{"compound": "HfO2/SiO2 on Si(110)", "system": "O vacancy (charge 0; 0.6 Å into the amorphous SiO2 from the SiO2/HfO2 interface nearest the channel's upper face; nearest its centre are Si at 1.5 Å, O at 2.2 Å and Hf at 2.3 Å) in a stack", "method": "PBEsol on HSE06 geometries", "remark": "atoms' shifts narrowly missed their lab check; one small model of the interface", "defect-induced O 1s BE shift in the initial-state approximation (one atom, 3.5 Å from the defect center) [eV]": 0.08, "defect-induced O 1s BE shift in the initial-state approximation (one atom, 3.6 Å from the defect center) [eV]": -0.02, "defect-induced Si 2p BE shift in the initial-state approximation (one atom, 3.7 Å from the defect center) [eV]": -0.17}
{"compound": "amorphous Ga-Zn oxide (Ga:Zn = 2:1)", "system": "O atom (neighbours Ga at 1.85 Å (which has 3 O), Ga at 1.92 Å (5 O), Ga at 1.99 Å (5 O); 3.5 Å from the defect) at an O vacancy holding one H (charge -1; as H on metal; the missing O was bonded to 2 Ga and 2 Zn; nearest metals Ga at 1.8 Å, Zn at 2.1 Å, Zn at 2.1 Å, Ga at 2.4 Å and Ga at 3.3 Å)", "method": "HSE06 on r2SCAN geometries", "remark": "such values missed their lab check; a learned potential made the glass; metals trap two of the electrons; includes a lasting rearrangement of the glass", "C_Q (e²qQ/h) of ¹⁷O [MHz]": 3.61, "electric field gradient asymmetry parameter": 0.61}
{"compound": "amorphous In-Ga-Zn-O (In:Ga:Zn = 1:4:1)", "system": "Zn atom (bonded to 5 O; 3.78 Å from the defect) at interstitial H (charge -1; as a hydroxyl; nearest metals Ga at 2.5 Å, In at 2.7 Å, In at 2.8 Å, In at 3.2 Å and Ga at 3.2 Å)", "method": "LAK on r2SCAN geometries", "remark": "such values missed their lab check; a learned potential made the glass; metals trap two of the electrons, and in HSE06 such forms are almost never as stable as charge +1", "⁶⁷Zn quadrupolar coupling constant C_Q [MHz]": -29.5}
{"compound": "monoclinic gallium(III) oxide", "system": "Sb_{Ga} center, Ga site with O coordination number 6 and average bond distance 2.00 Å, supercell moment 0 μB for charge +2, 1 μB for charge +1", "method": "DFT-r2SCAN", "remark": "one charge is never the lowest (negative U); from an extrapolated curve; such values missed their lab check", "ΔE_rel at q = +1, initial geometry q = +2 [eV]": 0.89, "Huang–Rhys factor in charge state +1, starting from the geometry of charge state +2": 20}
{"compound": "amorphous In-Ga-Zn-O (In:Ga:Zn = 5:1:6)", "system": "90 O atoms, quenched sample no. 5, free of defects", "method": "DFT-r2SCAN", "remark": "not checked against measurements; a learned potential made the glass", "standard deviation of the initial-state O 1s core-level shift across atoms [eV]": 0.34, "lowest O 1s core-electron binding energy (CEBE) shift from the site average in the initial-state picture [eV]": -0.65, "highest initial-state O 1s binding energy minus the mean for the same atoms [eV]": 0.97}
{"compound": "reactant complex of the gas-phase oxidative addition Mo(EtCp)2 + Si2H6 → Mo(EtCp)2(SiH3)2", "system": "spin multiplicity 3", "method": "ωB97X-D3(BJ)", "molar entropy at 298 K and 1 bar referenced to the isolated reactants [J/(mol K)]": -142.7, "sum of Hirshfeld atomic charges Σq over the fragment from reactant 1 [e]": 0.03, "total spin population on the atoms of the first reactant": 1.98}
{"compound": "amorphous In-Ga-Zn-O (In:Ga:Zn = 10:1:1)", "system": "O atom (neighbours In at 2.07 Å (which has 5 O), In at 2.12 Å (6 O), In at 2.14 Å (6 O)), pristine structure from quench run 7, 1 eV line broadening, absolute energy scale set by the measured peak of ZnO", "method": "LAK with a full core hole on r2SCAN geometries", "remark": "such values missed their lab check; a learned potential made the glass", "X-ray absorption peak energy E_p (O K edge, 5th of 5 peaks) [eV]": 546.7}
{"compound": "the aqueous cleavage of the Si-Si bond of Si(SiH3)F2-SiH3 (a cluster model of silicon) by HF2⁻", "system": "no further explicit waters, etchant at 1 mol/L, associative path", "method": "r2SCAN-D4/SMD//B3LYP-D4", "remark": "this method missed its lab check; with so few waters the separated reactants lie too high, so the etchant seems too reactive", "relative Gibbs energy of the pre-reactive complex (25 °C, separated reactants as zero) [kJ/mol]": 17.8, "Gibbs free energy of the intermediate (adduct) relative to the separated reactants at 25 °C [kJ/mol]": -15.1, "ΔG(separated reactants → TS2) at 25 °C (H transfer with Si–Si bond breaking) [kJ/mol]": 39.2, "ΔG of the product complex vs. separated reactants (25 °C) [kJ/mol]": -154.0}
{"compound": "a-GaZnO (Ga:Zn = 1:2)", "system": "Ga atom (with a share of the trapped electrons; neighbours O at 1.84, 1.91 and 1.94 Å; nearest metal Ga at 2.47 Å; 2.56 Å from the defect) at interstitial H (charge -1; as a hydroxyl; nearest metals Zn at 2.4 Å, Zn at 2.5 Å, Ga at 2.6 Å, Zn at 2.7 Å and Ga at 3.2 Å)", "method": "LAK on r2SCAN geometries", "remark": "such values missed their lab check; a learned potential made the glass; the structure isn't a minimum in HSE06; metals trap two of the electrons, and in HSE06 such forms are almost never as stable as charge +1; includes a lasting rearrangement of the glass", "⁷¹Ga NMR quadrupolar coupling parameter C_Q [MHz]": -23.1, "electric field gradient asymmetry parameter": 0.84}
{"compound": "reaction HfH(cyclo[CCHCHCHCH])Cp(NH)Cl* → Hf(cyclo[CCHCHCHCH])Cp(NH)Cl* + H* on Hf/N-terminated HfN(100)", "method": "rev-vdW-DF2", "remark": "this method puts whole depositions too far uphill", "reaction energy for separately adsorbed reactants and products [eV]": 0.74}
{"compound": "hydrogen-occupied oxygen vacancy (one H) in a-In-Ga-Sn-O, metal atomic ratio In:Ga:Sn = 4:1:1", "system": "per-site values, averaged", "method": "HISS", "remark": "a learned potential made the glass; not checked against measurements", "reaction energy per H atom for vacancy filling by H₂ gas (negative if favourable), vacancy charge 0 empty and +1 filled, E_F at the conduction band minimum [eV]": -0.40, "reaction energy per H atom for vacancy filling by H₂ gas (negative if favourable), vacancy charge +2 empty and +1 filled, E_F at the conduction band minimum [eV]": -0.66}
{"compound": "Hf-site Zn near the a-HfO₂/a-InGa₃Zn₂O₈ interface", "system": "interface 2, 0.9 Å into amorphous HfO₂, O coordination 6, Fermi energy at the top of the a-InGa₃Zn₂O₈ valence band, referenced to hcp Zn and hcp Hf", "method": "DFT-HSE06", "remark": "one site in one model; includes a wider rearrangement of the stack; not converged with the cell's size; a hybrid's energy for a metal is a doubtful reference; not checked against measurements", "defect formation energy E_f for q = +2 [eV]": 6.99, "defect formation energy E_f for q = +1 [eV]": 8.08}
{"compound": "gas-phase oxidative addition of H₂O to Ir(Me-amd)(CO) to give IrH(Me-amd)(OH)(CO)", "system": "Me-amd: N,N'-dimethylacetamidinate", "method": "PW6B95-D3(BJ)//ωB97X-D3(BJ)", "remark": "the same calculation in ωB97M-V missed its lab check on transition metals' reaction enthalpies", "heat of reaction ΔH at 298 K [kJ/mol]": -110.8}
{"compound": "boron arsenide", "space_group": "F4̄3m", "system": "under [111] uniaxial compressive stress", "method": "HSE06 on r2SCAN geometries", "remark": "on a coarse k-mesh that may miss the band edges", "bandgap at the r2SCAN peak stress [eV]": 0.00}
{"compound": "tantalum", "space_group": "Im3̄m", "system": "Ta-site Ir impurity at the edge dislocation (b = 1/2⟨111⟩), Burgers vector b = 1/2⟨111⟩, ξ = ⟨112⟩, glide on (110), linear defect density of 1 per 8.0 Å", "method": "RPBE on PBEsol geometries", "remark": "the same calculation in r2SCAN missed its lab check", "dislocation binding energy E_b (E_b > 0 means attraction) [eV]": 0.23}
{"compound": "N solute atom at a CSL interface of Cu(111) and Ti(0001)", "system": "one impurity atom per 0.66 nm² at the lowest-energy interstitial site, commensurate at 4:3 surface unit cells, relative rotation 30°, Ti slab under -0.6% and -0.6% strain", "method": "DFT-r2SCAN", "remark": "not checked against measurements; an idealized interface, with no sites tried inside the Ti; a lower, rearranged form isn't counted", "segregation energy relative to an interstitial site in bulk Cu (negative = favorable segregation) [eV]": -3.96}
{"compound": "a-InGaO (In:Ga = 1:5)", "system": "O atom (bonded to 3 Ga; 3.97 Å from the defect) at interstitial H (charge -1; as a hydroxyl; nearest metals Ga at 2.5 Å, Ga at 2.5 Å, Ga at 2.6 Å, Ga at 2.6 Å and Ga at 3.0 Å)", "method": "HSE06 on r2SCAN geometries", "remark": "such values missed their lab check; a learned potential made the glass; metals trap two of the electrons, and in HSE06 such forms are almost never as stable as charge +1", "C_Q (e²qQ/h) of ¹⁷O [MHz]": 6.83}
{"compound": "H₂O* → OH* + H* on Mo(321) already carrying 1.2 × 10¹⁴ C₆H₆/cm²", "system": "1.67 nm² surface supercell", "method": "harmonic transition-state theory on r2SCAN+rVV10//rev-vdW-DF2", "remark": "the same calculation in rev-vdW-DF2 missed its lab check on clean surfaces' barriers", "log10 k_fwd (s⁻¹) at 200 °C": 10.1, "log10 k_fwd (s⁻¹) at 300 °C": 10.6, "log10 k_fwd (s⁻¹) at 400 °C": 10.9, "log₁₀(k_−1/s⁻¹), reverse step, per site with θ = 1 for each reacting adsorbate, T = 300 °C": -6.1}
{"compound": "Cl-terminated Si(100)-(2×1) (one Cl per dimer atom)", "system": "etch step (*Si)2(*SiCl)SnCl → the surface without it + SnCl2(g) (SnCl2 leaving, with its neighbour's Cl; Sn in place of the reacting Si atom), 1.18 nm² supercell", "method": "HSE06-D3(BJ)//r2SCAN+rVV10", "remark": "r2SCAN+rVV10 missed its lab check on barriers; for the first to leave a perfect terrace; other bonds change too; the saddle may be that of another motion", "overall activation barrier including desorption (largest uphill energy difference from any state to a later one) [eV]": 4.87}
{"compound": "alpha-quartz silica", "system": "F_{O}-S_{O} complex, charge 0, spin 1/2, about C1 symmetry, nucleus: Si with 2 O at 1.62 to 1.64 Å and 1 S at 2.11 Å, with the most spin", "method": "DD-PBE0 on HSE06 geometries", "remark": "this charge is never the stable one", "local spin population from Voronoi analysis [electrons]": 0.603}
{"compound": "amorphous In-Ga-Zn oxide (In:Ga:Zn = 2:1:1)", "system": "15 O atoms (those within 4 Å of the defect) at an O vacancy with one H 2.2 Å away (charge -1; as H on metal; the missing O was bonded to 1 In and 2 Ga; the metals nearest to the vacant site are Ga at 1.0 Å, Ga at 1.8 Å, In at 2.7 Å, In at 3.0 Å and Zn at 3.4 Å)", "method": "DFT-r2SCAN", "remark": "not checked against measurements; a learned potential made the glass; metals trap two of the electrons, and in HSE06 such forms are almost never as stable as charge +1; without the cell's charged background, about 0.2 eV higher per unit of positive charge", "average initial-state O 1s core-level binding energy shift relative to the same atoms in the defect-free structure [eV]": -0.10}
{"compound": "ZrPtGa", "space_group": "P6̄2m", "method": "r2SCAN+SOC", "remark": "not checked against measurements; the phonons aren't converged; the lattice has imaginary phonons at 295 K in one or more functionals", "resistivity–mean free path product for transport along a, constant-λ approximation [×10⁻¹⁶ Ω m²]": 508, "ρλ along the c axis at constant λ [×10⁻¹⁶ Ω m²]": 9.64, "product of bulk resistivity and electron mean free path, averaged over current directions, with constant mean free path [×10⁻¹⁶ Ω m²]": 27.9}
{"compound": "reactant complex of the gas-phase ligand exchange WH2Cp2 + Al(C2H5)3 → WH(C2H5)Cp2 + AlH(C2H5)2", "system": "spin multiplicity 1", "method": "PBE0-D3(BJ)//ωB97X-D3(BJ)", "remark": "not checked against measurements", "ΔH_298 with respect to the isolated reactants [kJ/mol]": -83.1}
{"compound": "a-HfO₂ (6.7 OH/nm²)", "system": "band of the bend of OH bonded to two Hf (mixed with the Hf-O stretch of OH bonded to two Hf; the 5th highest in wavenumber of 5 such; 5 modes per cell) at the reacting site after the step O-H* + O-HfCl3* → (O)2HfCl2* + HCl (earlier: HfCl4 binds at O-H and loses Cl as HCl), 1.2 nm² supercell", "method": "rev-vdW-DF2", "remark": "not checked against measurements; one small patch, and a learned potential made the glass; the product may have lower forms", "out-of-plane IR intensity per cell [km/mol]": 110}